We ran vdW-DF-cx on AuCaAs (space group #194) ((10-10) in-plane biaxial strain of -1%) and found that its total energy per atom referenced to zero strain is 1.483 meV atom⁻¹ and its mean in-plane stress (negative in compression) is -1.106 GPa.
When Sn3Si (space group P-4m2) (+1.6% uniaxial strain along [110]) is calculated with GFN1-xTB (tight binding), the total energy per atom referenced to zero strain is 1.016 meV atom⁻¹ and the σ (uniaxial, tension positive) is 0.676 GPa.
We ran optB88-vdW on MgZnO2 (space group R-3m) (+3% uniaxial strain along [0001]) and found that its total energy per atom referenced to zero strain is 7.842 meV atom⁻¹ and its σ (uniaxial, tension positive) is 8.585 GPa.
We ran MACE-MPA-0 (machine-learned potential) on VTiO4 (space group #14) (+1.5% (001) biaxial strain, out-of-plane dimension fixed) and found that its total energy per atom referenced to zero strain is 6.285 meV atom⁻¹ and its mean in-plane stress (negative in compression) is 5.990 GPa.
We ran PET-OMat-S (machine-learned potential) on FeRuBi2O6 (space group #146) ((0001) in-plane biaxial strain of -1%) and found that its total energy per atom referenced to zero strain is 1.799 meV atom⁻¹ and its mean in-plane stress (negative in compression) is -2.150 GPa.
When ordered Sc0.5Al0.25In0.25N (space group #25) ((001) in-plane biaxial strain of -2.4%) is calculated with SevenNet-l3i5 (machine-learned potential), the total energy per atom referenced to zero strain is 16.41 meV atom⁻¹ and the mean in-plane stress (negative in compression) is -9.972 GPa.
When cubic perovskite KMgF3 (space group Pm-3m) (+0.5% biaxial strain in the (110) plane) is calculated with RPBE, the total energy per atom referenced to zero strain is 0.168 meV atom⁻¹ and the mean in-plane stress (negative in compression) is 0.614 GPa.
When BaFCl (space group #129) ((100) in-plane biaxial strain of -0.5%) is calculated with PET-OMat-S (machine-learned potential), the total energy per atom referenced to zero strain is 0.287 meV atom⁻¹ and the mean in-plane stress (negative in compression) is -0.377 GPa.
When SnAgCu2 (space group #225) ((001) in-plane biaxial strain of +1.5%) is calculated with MACE-MPA-0 (machine-learned potential), the total energy per atom referenced to zero strain is -0.184 meV atom⁻¹ and the mean in-plane stress (negative in compression) is -0.084 GPa.
When Mo2TlScO8 (space group #164) (+2.4% [0001] uniaxial strain, lateral dimensions fixed) is calculated with PBEsol, the total energy per atom referenced to zero strain is 0.656 meV atom⁻¹ and the σ (uniaxial, tension positive) is 0.788 GPa.
When ordered In0.5Al0.5P0.5Sb0.5 (space group #25) ((010) in-plane biaxial strain of -1.5%) is calculated with PBE, the total energy per atom referenced to zero strain is 4.763 meV atom⁻¹ and the mean in-plane stress (negative in compression) is -1.693 GPa.
We ran PET-MAD-S 1.6+D3(BJ) (machine-learned potential) on CuLiBr2 (space group #115) ((001) in-plane biaxial strain of +1.5%) and found that its total energy per atom referenced to zero strain is 0.568 meV atom⁻¹ and its mean in-plane stress (negative in compression) is 0.280 GPa.